First-principles data

formula & system & theory & remark & result \\
\hline
TaO(OH)₂–OTaO(OH)₂ + H₃O⁺(aq) (Ta–O acid hydrolysis, Ta₂O₅ cluster model) & 3 further explicit waters, etchant at 1 mol/L, hydrolysis & ωB97M-V/C-PCM//B3LYP-D4 & this method missed its lab check; includes the metal's uptake of water; the metal may hold too few waters; forms with a further bridge, which can be much lower, were left out & Gibbs energy change ΔG for forming the prereaction complex from the separated reactants at 25 °C -146.2 kJ mol⁻¹; free energy barrier to Ta–O bond breaking measured from the isolated reactants at 25 °C -66.7 kJ mol⁻¹; Gibbs free energy of the product complex relative to the separated reactants at 25 °C -71.5 kJ mol⁻¹ \\
ScF₂(H₂O)–NHSc(OH)₂(H₂O) + H₃O⁺(aq) (Sc–N acid hydrolysis, ScN cluster model) & 3 further explicit waters, etchant at 1 mol/L, hydrolysis & ωB97M-V/SMD//B3LYP-D4 & this method missed its lab check; includes the metal's uptake of water; the metal may hold too few waters; forms with a further bridge, which can be much lower, were left out & Gibbs energy change ΔG for forming the prereaction complex from the separated reactants at 25 °C -136.8 kJ mol⁻¹; Gibbs energy of the transition state relative to the separated reactants (Sc-N breaking and H transfer, 25 °C) -76.4 kJ mol⁻¹; Gibbs free energy of the product complex relative to the separated reactants at 25 °C -177.9 kJ mol⁻¹ \\
reaction of the OH⁻ anion with SiF₃–NHBH₂ (model compound for SiBN) that cleaves the Si–N linkage in water & 3 further explicit waters, etchant at 1 mol/L, associative path & ωB97M-V/C-PCM//B3LYP-D4 & this method missed its lab check & Gibbs energy change ΔG for forming the prereaction complex from the separated reactants at 25 °C 22.5 kJ mol⁻¹; first transition-state free energy with respect to infinitely separated reactants (silicon–oxygen bond formation and hydrogen transfer, 25 °C) 27.8 kJ mol⁻¹; free energy ΔG of the reaction intermediate referenced to infinitely separated reactants (adduct, 25 °C) -82.4 kJ mol⁻¹; ΔG_TS2 (Si-N breaking + 2 H transfers, T = 25 °C, relative to the free reactants) 16.0 kJ mol⁻¹; Gibbs free energy of the product complex relative to the separated reactants at 25 °C -124.5 kJ mol⁻¹ \\
the aqueous cleavage of the Si-H bond of Si-H on the dimer of a nine-atom cage cut from Si(100) and capped with H (a cluster model of silicon) by F⁻ & 3 further explicit waters, etchant at 1 mol/L, associative path & LC-ωPBE-D3(BJ)/SMD//B3LYP-D4 & this method missed its lab check & Gibbs energy change ΔG for forming the prereaction complex from the separated reactants at 25 °C 34.7 kJ mol⁻¹; activation free energy from the separated reactants to the first transition state (Si–F bond formation) at 25 °C 79.1 kJ mol⁻¹; free energy ΔG of the reaction intermediate referenced to infinitely separated reactants (adduct, 25 °C) 64.9 kJ mol⁻¹; free energy of the Si–H cleavage/H-transfer transition state TS2 at 25 °C relative to the reactants at infinite separation 147.2 kJ mol⁻¹ \\
wet-etch step in which aqueous HF₂⁻ breaks the Ge-O bond of the SiGe oxide model Ge(OH)₃-OSiH₃ & 2 further explicit waters, etchant at 1 mol/L, associative path & r2SCAN-D4/SMD//B3LYP-D4 & this method missed its lab check & Gibbs energy change ΔG for forming the prereaction complex from the separated reactants at 25 °C -2.2 kJ mol⁻¹; activation free energy from the separated reactants to the first transition state (Ge–F bond formation) at 25 °C 14.6 kJ mol⁻¹; free energy ΔG of the reaction intermediate referenced to infinitely separated reactants (adduct, 25 °C) 1.4 kJ mol⁻¹; relative Gibbs energy of TS2 (Ge-O cleavage and H transfer, 25 °C, separated reactants = 0) 29.9 kJ mol⁻¹; Gibbs free energy of the product complex relative to the separated reactants at 25 °C -16.4 kJ mol⁻¹ \\
breaking of the In–O bond in the In₂O₃ model compound In(OH)₂(H₂O)-OIn(OH)₂(H₂O) by the HO₂⁻ ion (its O–O bond remaining unbroken) under aqueous conditions & 3 further explicit waters, etchant at 1 mol/L, a path on which the metal first binds the new group & r2SCAN-D4/SMD//B3LYP-D4 & this method missed its lab check; includes the metal's uptake of water; the metal may hold too few waters; forms with a further bridge, which can be much lower, were left out & Gibbs energy change ΔG for forming the prereaction complex from the separated reactants at 25 °C -91.1 kJ mol⁻¹; activation free energy from the separated reactants to the first transition state (In–O bond formation) at 25 °C -71.5 kJ mol⁻¹; Gibbs free energy of the first intermediate (bond intact, new non-water ligand on the metal) relative to the separated reactants at 25 °C -80.9 kJ mol⁻¹; Gibbs free energy change from the isolated reactants to transition state 3 (indium–oxygen bond scission) at 25 °C -58.2 kJ mol⁻¹; Gibbs free energy of the product complex relative to the separated reactants at 25 °C -61.8 kJ mol⁻¹ \\
reaction of the OH⁻ anion with GaCl₂(H₂O)–NHGa(OH)₂(H₂O) (model compound for GaN) that cleaves the Ga–N linkage in water & 3 further explicit waters, etchant at 1 mol/L, hydrolysis & r2SCAN-D4/SMD//B3LYP-D4 & this method missed its lab check; includes the metal's uptake of water; the metal may hold too few waters; forms with a further bridge, which can be much lower, were left out & Gibbs energy change ΔG for forming the prereaction complex from the separated reactants at 25 °C -61.2 kJ mol⁻¹; free energy barrier to Ga–N bond breaking measured from the isolated reactants at 25 °C -3.2 kJ mol⁻¹; Gibbs free energy of the product complex relative to the separated reactants at 25 °C -73.5 kJ mol⁻¹ \\
the aqueous cleavage of the B-O bond of B(OH)2-OSi(OH)3 (a cluster model of borosilicate glass) by HF & 6 further explicit waters, etchant at 1 mol/L, associative path & r2SCAN-D4/SMD//B3LYP-D4 & this method missed its lab check & Gibbs energy change ΔG for forming the prereaction complex from the separated reactants at 25 °C 2.7 kJ mol⁻¹; first transition-state free energy with respect to infinitely separated reactants (boron–fluorine bond formation and hydrogen transfer, 25 °C) 32.1 kJ mol⁻¹; relative free energy ΔG of the adduct IM1 at 25 °C (separated reactants taken as zero) 3.3 kJ mol⁻¹; relative Gibbs energy of TS2 (hydrogen transfer, 25 °C, separated reactants as zero) 19.5 kJ mol⁻¹; Gibbs free energy of the second intermediate (adduct) relative to the separated reactants at 25 °C 18.0 kJ mol⁻¹; Gibbs free energy change from the isolated reactants to transition state 3 (boron–oxygen bond scission) at 25 °C 30.7 kJ mol⁻¹ \\
neutral hydrolysis in water of the Si–C linkage in SiF₃–CH₂NH₂ (cluster model of a low-k film as made or after plasma exposure) & 3 further explicit waters, in pure water, associative path & ωB97M-V/C-PCM//B3LYP-D4 & this method missed its lab check & Gibbs energy change ΔG for forming the prereaction complex from the separated reactants at 25 °C 22.8 kJ mol⁻¹; first transition-state free energy with respect to infinitely separated reactants (silicon–oxygen bond formation and hydrogen transfer, 25 °C) 28.0 kJ mol⁻¹; relative free energy ΔG of the adduct IM1 at 25 °C (separated reactants taken as zero) -51.1 kJ mol⁻¹; Gibbs energy at 25 °C of the second transition state, where the silicon–oxygen bond forms, referenced to infinitely separated reactants -21.0 kJ mol⁻¹; Gibbs free energy of the second intermediate (adduct) relative to the separated reactants at 25 °C -19.6 kJ mol⁻¹; Gibbs energy of the third transition state relative to the separated reactants (Si-C breaking and H transfer, 25 °C) 82.0 kJ mol⁻¹ \\
aqueous cleavage of the Sn-O bond of Sn(CH3)2(OH)-OSn(OH)2CH3 (a cluster model of a tin-oxo resist) by F⁻ & 3 further explicit waters, etchant at 1 mol/L, a path on which the metal first binds the new group & r2SCAN-D4/SMD//B3LYP-D4 & this method missed its lab check; includes the metal's uptake of water; the metal may hold too few waters; forms with a further bridge, which can be much lower, were left out & Gibbs energy change ΔG for forming the prereaction complex from the separated reactants at 25 °C 0.6 kJ mol⁻¹; Gibbs energy at 25 °C of transition state 1 (Sn–F formation with Sn–O scission) with respect to the infinitely separated reactants 9.3 kJ mol⁻¹; ΔG(separated reactants → intermediate) at 25 °C, with the bond still intact and a new ligand other than water on the metal -16.3 kJ mol⁻¹; Gibbs free energy of the product complex relative to the separated reactants at 25 °C -1.4 kJ mol⁻¹ \\
HF-induced splitting of SiF₃-Ge(SiH₃)₃ (SiGe model cluster) at its Si–Ge bond under aqueous conditions & 3 further explicit waters, etchant at 1 mol/L, associative path & ωB97M-V/C-PCM//B3LYP-D4 & this method missed its lab check & Gibbs energy change ΔG for forming the prereaction complex from the separated reactants at 25 °C 32.0 kJ mol⁻¹; relative free energy ΔG of the adduct IM1 at 25 °C (separated reactants taken as zero) 19.3 kJ mol⁻¹; Gibbs free energy of TS2 (Si–Ge bond cleavage) relative to the separated reactants at 25 °C 80.4 kJ mol⁻¹; G(INT2) − G(separated reactants) at 25 °C (bond broken, new group on the center) 68.3 kJ mol⁻¹; Gibbs free energy of the product complex relative to the separated reactants at 25 °C -61.2 kJ mol⁻¹ \\
the aqueous cleavage of the Si-N bond of Si(OH)3-NHSiH3 (a cluster model of silicon nitride) by acid hydrolysis with H3O⁺ & 2 further explicit waters, etchant at 1 mol/L, associative path & r2SCAN-D4/SMD//B3LYP-D4 & this method missed its lab check & Gibbs energy change ΔG for forming the prereaction complex from the separated reactants at 25 °C 13.2 kJ mol⁻¹; activation free energy from the separated reactants to the first transition state (Si–O bond formation) at 25 °C 26.8 kJ mol⁻¹; free energy ΔG of the reaction intermediate referenced to infinitely separated reactants (adduct, 25 °C) 8.6 kJ mol⁻¹; relative Gibbs energy of TS2 (Si-N cleavage and H transfer, 25 °C, separated reactants = 0) 31.1 kJ mol⁻¹; Gibbs free energy of the product complex relative to the separated reactants at 25 °C -44.7 kJ mol⁻¹ \\
the aqueous cleavage of the Ge-O bond of Ge(OH)3-OSiH3 (a cluster model of SiGe's oxide) by acid hydrolysis with H3O⁺ & 1 further explicit water, etchant at 1 mol/L, associative path & DLPNO-CCSD(T)/CBS//B3LYP-D4 plus ωB97M-V/SMD solvation & this method missed its lab check; with so few waters the separated reactants lie too high, so the etchant seems too reactive & Gibbs energy change ΔG for forming the prereaction complex from the separated reactants at 25 °C 25.6 kJ mol⁻¹; relative free energy ΔG of the adduct IM1 at 25 °C (separated reactants taken as zero) 65.0 kJ mol⁻¹; Gibbs free energy of the second intermediate (adduct) relative to the separated reactants at 25 °C 48.0 kJ mol⁻¹; Gibbs energy of the third activated complex (breaking of the Ge-O bond and transfer of H) minus that of the separated reactants at 25 °C 55.0 kJ mol⁻¹; Gibbs free energy of the product complex relative to the separated reactants at 25 °C 40.0 kJ mol⁻¹ \\
the aqueous cleavage of the Ga-N bond of Ga(NH2)2(NH3)-NHGa(NH2)2(NH3) (a cluster model of GaN) by HF with H3O⁺ & 3 further explicit waters, etchant at 1 mol/L, its parts already together, a path on which the metal first binds the new group & r2SCAN-D4/SMD//B3LYP-D4 & this method missed its lab check; includes the metal's uptake of water; the metal may hold too few waters; forms with a further bridge, which can be much lower, were left out & Gibbs energy change ΔG for forming the prereaction complex from the separated reactants at 25 °C -324.0 kJ mol⁻¹; activation free energy from the separated reactants to the first transition state (Ga–F bond formation) at 25 °C -293.6 kJ mol⁻¹; ΔG(separated reactants → intermediate) at 25 °C, with the bond still intact and a new ligand other than water on the metal -342.2 kJ mol⁻¹; Gibbs free energy of TS2 (Ga–N bond cleavage) relative to the separated reactants at 25 °C -274.1 kJ mol⁻¹; Gibbs free energy of the product complex relative to the separated reactants at 25 °C -352.4 kJ mol⁻¹ \\
acidic hydrolysis of Si(OH)₃-OH at the Si-O bond by H₃O⁺ in aqueous solution & 2 further explicit waters, etchant at 1 mol/L, associative path & PBE0-D3(BJ)/SMD//B3LYP-D4 & this method missed its lab check; probably too high, as the hydronium must stay beside the bond & Gibbs energy change ΔG for forming the prereaction complex from the separated reactants at 25 °C 24.0 kJ mol⁻¹; activation free energy from the separated reactants to the first transition state (Si–O bond formation) at 25 °C 57.7 kJ mol⁻¹; free energy ΔG of the reaction intermediate referenced to infinitely separated reactants (adduct, 25 °C) 54.7 kJ mol⁻¹; relative Gibbs energy of TS2 (Si-O cleavage and H transfer, 25 °C, separated reactants = 0) 57.8 kJ mol⁻¹; Gibbs free energy of the product complex relative to the separated reactants at 25 °C 24.0 kJ mol⁻¹ \\